Computed values

With r2SCAN+rVV10, we obtain for In2Ta3Te6 (space group R32, rhombohedral) a shear elastic modulus of 29.3 GPa, an elastic modulus (E) of 71.6 GPa, a lateral contraction ratio ν of 0.22, a density of 8.24 g/cm³, a hydrostatic bulk modulus of 42.1 GPa and a universal anisotropy index A^U of 0.36. Calculations on BiIn2S4 (space group P4/nnc) with r2SCAN+rVV10 yield a shear elastic modulus of 15.1 GPa, an elastic modulus (E) of 37.1 GPa, a lateral contraction ratio ν of 0.23, a density of 4.98 g/cm³, a hydrostatic bulk modulus of 21.6 GPa and a universal anisotropy index A^U of 1.8.